DFT results

We ran DD-r²SCAN on C_{O}-Sn_{Hf} in baddeleyite-type HfO₂ (O sublattice position coordinated by 3 Hf atoms, mean separation 2.08 Å, total spin magnetization 0 μB (charge state +2), 1 μB (charge state +1), metastable state of the +2 defect) (remark: a lower electronic state was found; one charge is never the lowest (negative U); such values missed their lab check) and found that its emission bandwidth at 0 K for electron capture by a center of charge +2 is 0.57 eV.